Relaxed structures from a DFT study of SiH3CH3 adsorbed on Si-terminated PtSi(011) (axes b < a < c) precovered with 17.7 Pt per nm²

They can include metastable forms and reference structures, such as a clean host or a free molecule. Learned potentials proposed many of the starting structures, and made any amorphous part.

A slab (CH6Pt76Si49), relaxed in rev-vdW-DF2 with the first 48 atoms held:
132
Lattice="13.2958 0 0 -5.9615 11.8844 0 0 0 27.5" pbc="T T F"
Si 6.135 1.099 6
Si 12.101 1.52 6
Si 1.321 4.07 6
Si 7.286 4.491 6
Si -3.494 7.041 6
Si 2.472 7.462 6
Si 4.988 10.012 6
Si -2.342 10.433 6
Pt 3.877 0.831 6.859
Pt 8.06 2.352 6.859
Pt -0.938 3.802 6.859
Pt 3.245 5.323 6.859
Pt 7.544 6.773 6.859
Pt -1.569 8.294 6.859
Pt 2.729 9.744 6.859
Pt 6.912 11.265 6.859
Pt 10.164 0.376 7.21
Pt 1.167 1.826 7.21
Pt 5.35 3.347 7.21
Pt 9.648 4.797 7.21
Pt 0.535 6.318 7.21
Pt 4.834 7.768 7.21
Pt -4.279 9.289 7.21
Pt 0.019 10.739 7.21
Si 7.906 0.108 8.069
Si 10.422 2.658 8.069
Si 3.091 3.079 8.069
Si 5.607 5.629 8.069
Si -1.723 6.051 8.069
Si 0.793 8.601 8.069
Si 6.758 9.022 8.069
Si -4.021 11.572 8.069
Si 4.608 0.151 9.099
Si 7.124 2.701 9.099
Si -0.206 3.122 9.099
Si 2.31 5.672 9.099
Si 8.275 6.093 9.099
Si -2.505 8.643 9.099
Si 3.461 9.065 9.099
Si 5.977 11.615 9.099
Pt 0.567 0.984 9.958
Pt 4.866 2.433 9.958
Pt 9.049 3.955 9.958
Pt 0.051 5.405 9.958
Pt 4.234 6.926 9.958
Pt 8.533 8.376 9.958
Pt -0.58 9.897 9.958
Pt 3.719 11.347 9.958
Pt 11.15 1.951 10.25
Pt 2.162 3.429 10.226
Pt 5.83 9.37 10.226
Pt 6.942 0.46 10.259
Pt 6.347 4.944 10.308
Pt -2.686 6.406 10.259
Pt 1.522 7.895 10.252
Pt -3.284 10.887 10.308
Si 8.882 1.691 11.13
Si -1.946 4.264 11.077
Si -0.749 7.64 11.138
Si 1.713 10.204 11.088
Si 2.925 1.276 11.183
Si 4.114 4.627 11.192
Si 6.593 7.216 11.191
Si 7.776 10.57 11.192
Si 0.793 4.665 12.209
Si 4.436 10.592 12.211
Si -0.424 1.244 12.303
Si 5.508 1.668 12.254
Si 8.019 4.262 12.279
Si 3.232 7.194 12.309
Si 9.175 7.608 12.259
Si -1.621 10.203 12.274
Pt 1.558 2.467 12.788
Pt 5.223 8.408 12.786
Pt 10.452 1.035 12.927
Pt 0.814 6.986 12.929
Pt 10.046 5.43 12.99
Pt 0.393 11.372 13.001
Pt -1.184 3.475 13.135
Pt 5.685 3.937 13.141
Pt -3.957 9.884 13.132
Pt 3.066 5.022 13.241
Pt 2.451 9.424 13.155
Pt 6.717 10.966 13.238
Pt 7.816 2.002 13.253
Pt -1.818 7.955 13.266
Pt 3.613 0.494 13.358
Pt 7.288 6.429 13.368
Si 9.802 3.259 14.197
Si -0.975 5.783 14.262
Si 0.101 9.239 14.275
Si 2.675 11.716 14.264
Si 4.411 2.428 14.682
Si 8.082 8.375 14.688
Pt 0.09 1.49 14.885
Si 5.428 5.667 14.901
Pt 3.762 7.437 14.884
Si -4.189 11.605 14.906
Pt 2.261 3.282 15.324
Pt 5.926 9.227 15.324
Pt 1.593 5.87 15.42
Pt 5.253 11.821 15.432
Pt 6.471 1.846 15.823
Pt -0.26 4.093 15.829
Pt -3.148 7.791 15.811
Pt 3.408 10.042 15.84
Pt 11.026 2.445 16.04
Pt 10.543 5.144 15.951
Pt 1.414 8.374 16.037
Pt 0.918 11.085 15.98
Pt 4.444 0.131 16.131
Pt 8.117 6.074 16.131
Pt 8.582 3.428 16.217
Pt 8.931 0.811 16.388
Pt -0.69 6.729 16.401
Pt -1.02 9.351 16.363
Pt 3.756 5.22 16.637
Pt 7.422 11.16 16.626
Pt 6.222 4.34 16.707
Pt -3.413 10.287 16.716
Pt 2.055 1.082 16.866
Pt 5.727 7.02 16.864
Pt 4.2 2.65 17.067
Pt 7.866 8.59 17.069
H -1.078 9.132 18.377
H 5.304 0.266 19.043
H 0.735 11.206 19.62
Si -1.35 9.862 19.704
H -2.819 10.126 19.751
C -0.328 11.423 19.8
H 5.535 0 20.793
H -0.983 8.874 20.763

A slab (CH6Pt76Si49), relaxed in rev-vdW-DF2 with the first 48 atoms held:
132
Lattice="13.2958 0 0 -5.9615 11.8844 0 0 0 27.5" pbc="T T F"
Si 6.135 1.099 6
Si 12.101 1.52 6
Si 1.321 4.07 6
Si 7.286 4.491 6
Si -3.494 7.041 6
Si 2.472 7.462 6
Si 4.988 10.012 6
Si -2.342 10.433 6
Pt 3.877 0.831 6.859
Pt 8.06 2.352 6.859
Pt -0.938 3.802 6.859
Pt 3.245 5.323 6.859
Pt 7.544 6.773 6.859
Pt -1.569 8.294 6.859
Pt 2.729 9.744 6.859
Pt 6.912 11.265 6.859
Pt 10.164 0.376 7.21
Pt 1.167 1.826 7.21
Pt 5.35 3.347 7.21
Pt 9.648 4.797 7.21
Pt 0.535 6.318 7.21
Pt 4.834 7.768 7.21
Pt -4.279 9.289 7.21
Pt 0.019 10.739 7.21
Si 7.906 0.108 8.069
Si 10.422 2.658 8.069
Si 3.091 3.079 8.069
Si 5.607 5.629 8.069
Si -1.723 6.051 8.069
Si 0.793 8.601 8.069
Si 6.758 9.022 8.069
Si -4.021 11.572 8.069
Si 4.608 0.151 9.099
Si 7.124 2.701 9.099
Si -0.206 3.122 9.099
Si 2.31 5.672 9.099
Si 8.275 6.093 9.099
Si -2.505 8.643 9.099
Si 3.461 9.065 9.099
Si 5.977 11.615 9.099
Pt 0.567 0.984 9.958
Pt 4.866 2.433 9.958
Pt 9.049 3.955 9.958
Pt 0.051 5.405 9.958
Pt 4.234 6.926 9.958
Pt 8.533 8.376 9.958
Pt -0.58 9.897 9.958
Pt 3.719 11.347 9.958
Pt 11.149 1.959 10.244
Pt 2.159 3.427 10.223
Pt 5.829 9.374 10.222
Pt 6.944 0.462 10.277
Pt 6.345 4.94 10.304
Pt -2.687 6.397 10.262
Pt 1.522 7.902 10.252
Pt -3.278 10.885 10.302
Si 8.873 1.71 11.145
Si -1.962 4.259 11.108
Si -0.75 7.631 11.127
Si 1.729 10.208 11.088
Si 2.927 1.275 11.188
Si 4.109 4.626 11.188
Si 6.593 7.215 11.173
Si 7.787 10.568 11.179
Si 0.755 4.654 12.221
Si 4.473 10.616 12.205
Si -0.434 1.249 12.304
Si 5.529 1.654 12.26
Si 8.017 4.224 12.286
Si 3.233 7.179 12.305
Si 9.17 7.595 12.25
Si -1.613 10.2 12.28
Pt 1.547 2.468 12.783
Pt 5.214 8.4 12.767
Pt 10.474 1.073 12.884
Pt 0.828 6.999 12.919
Pt 9.999 5.421 13.016
Pt 0.404 11.356 13.009
Pt 5.679 3.933 13.114
Pt -3.938 9.862 13.134
Pt -1.233 3.505 13.188
Pt 3.049 5.009 13.236
Pt 2.496 9.441 13.155
Pt 6.756 10.943 13.234
Pt 7.846 1.977 13.318
Pt 7.27 6.424 13.344
Pt -1.82 7.933 13.251
Pt 3.613 0.49 13.359
Si 0.162 9.18 14.198
Si -1 5.779 14.279
Si 2.798 11.695 14.286
Si 9.703 3.296 14.392
Si 4.412 2.439 14.681
Si 8.061 8.35 14.671
Pt 0.038 1.508 14.876
Si 5.447 5.655 14.906
Pt 3.739 7.409 14.866
Si -4.253 11.626 14.854
Pt 2.24 3.283 15.317
Pt 5.901 9.222 15.288
Pt 5.168 11.821 15.325
Pt 1.558 5.87 15.414
Pt 6.479 1.882 15.713
Pt -3.167 7.785 15.812
Pt -0.275 4.088 15.861
Pt 3.406 9.974 15.896
Pt 0.941 11.125 15.864
Pt 10.531 5.13 15.975
Pt 4.44 0.139 16.095
Pt 11.049 2.39 16.128
Pt 8.096 6.063 16.128
Pt 1.376 8.37 16.052
Pt -1.058 9.378 16.212
Pt -0.714 6.749 16.407
Pt 8.615 3.392 16.56
Pt 3.741 5.206 16.604
Pt -3.437 10.296 16.64
Pt 7.361 11.174 16.599
Pt 6.196 4.344 16.727
Pt 9.031 0.681 16.831
Pt 2.031 1.074 16.826
Pt 5.696 7.034 16.851
Pt 7.847 8.6 17.035
Pt 4.187 2.631 17.064
H 1.727 11.626 17.394
H 8.319 3.601 18.366
Si 8.552 2.022 18.699
H 7.257 1.683 19.36
H 10.875 2.462 19.45
C 9.984 2.013 19.91
H 10.227 0.982 20.207
H 9.716 2.584 20.812

A slab (CH6Pt76Si49), relaxed in rev-vdW-DF2 with the first 48 atoms held:
132
Lattice="13.2958 0 0 -5.9615 11.8844 0 0 0 27.5" pbc="T T F"
Si 6.135 1.099 6
Si 12.101 1.52 6
Si 1.321 4.07 6
Si 7.286 4.491 6
Si -3.494 7.041 6
Si 2.472 7.462 6
Si 4.988 10.012 6
Si -2.342 10.433 6
Pt 3.877 0.831 6.859
Pt 8.06 2.352 6.859
Pt -0.938 3.802 6.859
Pt 3.245 5.323 6.859
Pt 7.544 6.773 6.859
Pt -1.569 8.294 6.859
Pt 2.729 9.744 6.859
Pt 6.912 11.265 6.859
Pt 10.164 0.376 7.21
Pt 1.167 1.826 7.21
Pt 5.35 3.347 7.21
Pt 9.648 4.797 7.21
Pt 0.535 6.318 7.21
Pt 4.834 7.768 7.21
Pt -4.279 9.289 7.21
Pt 0.019 10.739 7.21
Si 7.906 0.108 8.069
Si 10.422 2.658 8.069
Si 3.091 3.079 8.069
Si 5.607 5.629 8.069
Si -1.723 6.051 8.069
Si 0.793 8.601 8.069
Si 6.758 9.022 8.069
Si -4.021 11.572 8.069
Si 4.608 0.151 9.099
Si 7.124 2.701 9.099
Si -0.206 3.122 9.099
Si 2.31 5.672 9.099
Si 8.275 6.093 9.099
Si -2.505 8.643 9.099
Si 3.461 9.065 9.099
Si 5.977 11.615 9.099
Pt 0.567 0.984 9.958
Pt 4.866 2.433 9.958
Pt 9.049 3.955 9.958
Pt 0.051 5.405 9.958
Pt 4.234 6.926 9.958
Pt 8.533 8.376 9.958
Pt -0.58 9.897 9.958
Pt 3.719 11.347 9.958
Pt 11.15 1.951 10.25
Pt 2.163 3.428 10.227
Pt 5.83 9.37 10.226
Pt 6.942 0.461 10.258
Pt 6.346 4.945 10.309
Pt -2.686 6.407 10.259
Pt 1.523 7.895 10.252
Pt -3.285 10.888 10.308
Si 8.882 1.691 11.13
Si -1.947 4.264 11.076
Si -0.747 7.638 11.137
Si 1.713 10.204 11.088
Si 2.925 1.276 11.187
Si 4.113 4.628 11.193
Si 6.593 7.216 11.191
Si 7.775 10.57 11.193
Si 0.792 4.665 12.208
Si 4.435 10.591 12.211
Si -0.422 1.246 12.302
Si 5.508 1.67 12.255
Si 8.018 4.262 12.279
Si 3.233 7.197 12.31
Si 9.173 7.61 12.258
Si -1.625 10.204 12.271
Pt 1.561 2.469 12.79
Pt 5.226 8.411 12.787
Pt 10.452 1.032 12.93
Pt 0.813 6.982 12.934
Pt 10.045 5.43 12.99
Pt 0.391 11.372 12.997
Pt -1.186 3.473 13.132
Pt 5.684 3.939 13.143
Pt -3.959 9.886 13.134
Pt 3.064 5.026 13.241
Pt 2.448 9.423 13.155
Pt 6.717 10.969 13.238
Pt 7.816 2.002 13.252
Pt -1.819 7.955 13.262
Pt 3.616 0.495 13.364
Pt 7.289 6.43 13.368
Si 9.8 3.26 14.196
Si -0.979 5.781 14.257
Si 0.086 9.246 14.273
Si 2.674 11.716 14.258
Si 4.418 2.429 14.687
Si 8.086 8.373 14.69
Pt 0.093 1.496 14.888
Si 5.436 5.665 14.907
Pt 3.772 7.436 14.885
Si -4.193 11.613 14.903
Pt 2.267 3.284 15.327
Pt 5.932 9.229 15.327
Pt 1.604 5.87 15.43
Pt 5.263 11.823 15.441
Pt 6.478 1.851 15.832
Pt -0.255 4.099 15.826
Pt -3.141 7.793 15.809
Pt 3.415 10.045 15.835
Pt 11.031 2.45 16.036
Pt 10.549 5.147 15.954
Pt 1.419 8.378 16.016
Pt 0.922 11.09 15.975
Pt 4.451 0.138 16.136
Pt 8.123 6.078 16.131
Pt 8.588 3.432 16.219
Pt 8.938 0.814 16.381
Pt -0.682 6.734 16.392
Pt -1.014 9.357 16.372
Pt 3.764 5.223 16.645
Pt 7.429 11.162 16.631
Pt 6.229 4.344 16.715
Pt -3.406 10.288 16.703
Pt 2.061 1.083 16.868
Pt 5.733 7.024 16.869
Pt 4.206 2.653 17.07
Pt 7.874 8.593 17.072
H -1.269 9.211 18.373
H 1.801 9.614 18.851
H -0.649 11.342 19.387
Si -0.558 9.867 19.576
H 1.236 8.152 19.702
C 1.203 9.251 19.7
H 1.666 9.612 20.631
H -1.382 9.455 20.753

A slab (CH6Pt76Si49), relaxed in rev-vdW-DF2 with the first 48 atoms held:
132
Lattice="13.2958 0 0 -5.9615 11.8844 0 0 0 27.5" pbc="T T F"
Si 6.135 1.099 6
Si 12.101 1.52 6
Si 1.321 4.07 6
Si 7.286 4.491 6
Si -3.494 7.041 6
Si 2.472 7.462 6
Si 4.988 10.012 6
Si -2.342 10.433 6
Pt 3.877 0.831 6.859
Pt 8.06 2.352 6.859
Pt -0.938 3.802 6.859
Pt 3.245 5.323 6.859
Pt 7.544 6.773 6.859
Pt -1.569 8.294 6.859
Pt 2.729 9.744 6.859
Pt 6.912 11.265 6.859
Pt 10.164 0.376 7.21
Pt 1.167 1.826 7.21
Pt 5.35 3.347 7.21
Pt 9.648 4.797 7.21
Pt 0.535 6.318 7.21
Pt 4.834 7.768 7.21
Pt -4.279 9.289 7.21
Pt 0.019 10.739 7.21
Si 7.906 0.108 8.069
Si 10.422 2.658 8.069
Si 3.091 3.079 8.069
Si 5.607 5.629 8.069
Si -1.723 6.051 8.069
Si 0.793 8.601 8.069
Si 6.758 9.022 8.069
Si -4.021 11.572 8.069
Si 4.608 0.151 9.099
Si 7.124 2.701 9.099
Si -0.206 3.122 9.099
Si 2.31 5.672 9.099
Si 8.275 6.093 9.099
Si -2.505 8.643 9.099
Si 3.461 9.065 9.099
Si 5.977 11.615 9.099
Pt 0.567 0.984 9.958
Pt 4.866 2.433 9.958
Pt 9.049 3.955 9.958
Pt 0.051 5.405 9.958
Pt 4.234 6.926 9.958
Pt 8.533 8.376 9.958
Pt -0.58 9.897 9.958
Pt 3.719 11.347 9.958
Pt 2.159 3.431 10.228
Pt 1.522 7.896 10.239
Pt 5.83 9.372 10.232
Pt 6.944 0.46 10.257
Pt 11.148 1.953 10.264
Pt 6.35 4.945 10.301
Pt -2.688 6.394 10.261
Pt -3.286 10.883 10.285
Si 8.883 1.692 11.136
Si -1.948 4.261 11.106
Si -0.76 7.637 11.119
Si 1.724 10.203 11.075
Si 2.928 1.272 11.159
Si 4.113 4.628 11.185
Si 6.591 7.214 11.195
Si 7.78 10.573 11.195
Si 5.538 1.682 12.235
Si 0.768 4.635 12.218
Si 4.454 10.618 12.221
Si -0.471 1.222 12.321
Si 8.016 4.286 12.288
Si 3.227 7.157 12.297
Si 9.167 7.624 12.266
Si -1.577 10.182 12.268
Pt 1.515 2.42 12.763
Pt 5.19 8.398 12.789
Pt 0.824 6.994 12.87
Pt 10.446 1.065 12.974
Pt 10.033 5.46 13.033
Pt 0.434 11.376 12.991
Pt 5.684 3.955 13.118
Pt 2.482 9.426 13.139
Pt -3.917 9.906 13.093
Pt 7.795 2.001 13.244
Pt -1.211 3.502 13.197
Pt 3.051 4.977 13.242
Pt 3.673 0.49 13.308
Pt -1.813 7.932 13.257
Pt 6.719 10.92 13.26
Pt 7.271 6.468 13.387
Si 9.747 3.288 14.164
Si 0.18 9.182 14.196
Si -0.953 5.777 14.312
Si 2.713 11.7 14.279
Si 4.367 2.468 14.641
Si 8.055 8.49 14.663
Si -4.095 11.743 14.798
Pt 0.042 1.356 14.896
Si 5.376 5.674 14.884
Pt 3.645 7.393 14.875
Pt 2.178 3.231 15.283
Pt 1.455 5.828 15.334
Pt 5.883 9.156 15.294
Pt 5.191 11.768 15.43
Pt 6.361 1.755 15.826
Pt -3.288 7.684 15.773
Pt -0.321 3.991 15.871
Pt 3.328 9.963 15.867
Pt 0.801 11.002 15.911
Pt 10.455 5.05 16.028
Pt 4.32 0.051 16.099
Pt 8.469 3.329 16.119
Pt 7.991 6.001 16.125
Pt 1.294 8.317 16.078
Pt -1.192 9.299 16.134
Pt 8.81 0.714 16.421
Pt 10.986 2.33 16.398
Pt -0.809 6.702 16.449
Pt -3.617 10.225 16.527
Pt 6.096 4.261 16.644
Pt 3.63 5.171 16.595
Pt 1.949 1.013 16.9
Pt 5.592 6.967 16.867
Pt 4.09 2.577 17.031
Pt 7.203 11.167 16.991
Pt 7.76 8.482 17.15
H 10.958 3.884 17.258
Si 12.098 1.073 18.078
H 7.034 9.813 18.07
H 0.642 2.734 18.627
H 11.085 0.434 18.989
C -0.135 2.181 19.177
H -0.795 2.918 19.664
H 0.341 1.571 19.961

A slab (CH6Pt76Si49), relaxed in rev-vdW-DF2 with the first 48 atoms held:
132
Lattice="13.2958 0 0 -5.9615 11.8844 0 0 0 27.5" pbc="T T F"
Si 6.135 1.099 6
Si 12.101 1.52 6
Si 1.321 4.07 6
Si 7.286 4.491 6
Si -3.494 7.041 6
Si 2.472 7.462 6
Si 4.988 10.012 6
Si -2.342 10.433 6
Pt 3.877 0.831 6.859
Pt 8.06 2.352 6.859
Pt -0.938 3.802 6.859
Pt 3.245 5.323 6.859
Pt 7.544 6.773 6.859
Pt -1.569 8.294 6.859
Pt 2.729 9.744 6.859
Pt 6.912 11.265 6.859
Pt 10.164 0.376 7.21
Pt 1.167 1.826 7.21
Pt 5.35 3.347 7.21
Pt 9.648 4.797 7.21
Pt 0.535 6.318 7.21
Pt 4.834 7.768 7.21
Pt -4.279 9.289 7.21
Pt 0.019 10.739 7.21
Si 7.906 0.108 8.069
Si 10.422 2.658 8.069
Si 3.091 3.079 8.069
Si 5.607 5.629 8.069
Si -1.723 6.051 8.069
Si 0.793 8.601 8.069
Si 6.758 9.022 8.069
Si -4.021 11.572 8.069
Si 4.608 0.151 9.099
Si 7.124 2.701 9.099
Si -0.206 3.122 9.099
Si 2.31 5.672 9.099
Si 8.275 6.093 9.099
Si -2.505 8.643 9.099
Si 3.461 9.065 9.099
Si 5.977 11.615 9.099
Pt 0.567 0.984 9.958
Pt 4.866 2.433 9.958
Pt 9.049 3.955 9.958
Pt 0.051 5.405 9.958
Pt 4.234 6.926 9.958
Pt 8.533 8.376 9.958
Pt -0.58 9.897 9.958
Pt 3.719 11.347 9.958
Pt 11.15 1.951 10.25
Pt 2.163 3.428 10.227
Pt 5.83 9.37 10.226
Pt 6.942 0.461 10.258
Pt 6.346 4.945 10.309
Pt -2.686 6.407 10.258
Pt 1.523 7.895 10.252
Pt -3.285 10.888 10.308
Si 8.882 1.691 11.13
Si -1.947 4.264 11.076
Si -0.747 7.638 11.137
Si 1.713 10.204 11.088
Si 2.925 1.276 11.187
Si 4.113 4.627 11.193
Si 6.593 7.216 11.191
Si 7.775 10.57 11.193
Si 0.792 4.664 12.208
Si 4.434 10.591 12.211
Si -0.422 1.246 12.302
Si 5.508 1.67 12.255
Si 8.018 4.262 12.279
Si 3.233 7.196 12.311
Si 9.173 7.61 12.258
Si -1.625 10.204 12.271
Pt 1.561 2.468 12.79
Pt 5.226 8.411 12.787
Pt 10.452 1.032 12.931
Pt 0.813 6.982 12.933
Pt 10.045 5.43 12.99
Pt 0.391 11.372 12.997
Pt -1.186 3.473 13.132
Pt 5.684 3.939 13.143
Pt -3.959 9.886 13.133
Pt 3.064 5.025 13.241
Pt 2.448 9.423 13.156
Pt 6.717 10.969 13.238
Pt 7.816 2.003 13.252
Pt -1.819 7.955 13.262
Pt 3.616 0.495 13.364
Pt 7.29 6.43 13.368
Si 9.8 3.26 14.195
Si -0.979 5.781 14.256
Si 0.086 9.246 14.273
Si 2.673 11.716 14.259
Si 4.419 2.429 14.687
Si 8.086 8.374 14.69
Pt 0.093 1.495 14.888
Si 5.436 5.665 14.907
Pt 3.772 7.436 14.884
Si -4.192 11.612 14.904
Pt 2.267 3.283 15.327
Pt 5.932 9.229 15.327
Pt 1.604 5.869 15.429
Pt 5.263 11.823 15.441
Pt 6.478 1.85 15.832
Pt -0.255 4.099 15.825
Pt -3.142 7.793 15.809
Pt 3.415 10.045 15.835
Pt 11.031 2.45 16.035
Pt 10.549 5.146 15.954
Pt 1.419 8.377 16.015
Pt 0.922 11.09 15.976
Pt 4.451 0.137 16.137
Pt 8.122 6.077 16.131
Pt 8.588 3.431 16.219
Pt 8.938 0.813 16.381
Pt -0.682 6.733 16.392
Pt -1.014 9.356 16.373
Pt 3.763 5.222 16.645
Pt 7.429 11.161 16.631
Pt 6.229 4.344 16.715
Pt -3.406 10.288 16.705
Pt 2.061 1.082 16.868
Pt 5.733 7.023 16.869
Pt 4.206 2.652 17.07
Pt 7.873 8.592 17.072
H -1.276 9.208 18.37
H 1.81 9.48 18.843
H -0.564 11.306 19.394
Si -0.535 9.827 19.574
H 1.187 8.038 19.687
C 1.199 9.137 19.692
H 1.679 9.474 20.623
H -1.372 9.443 20.75
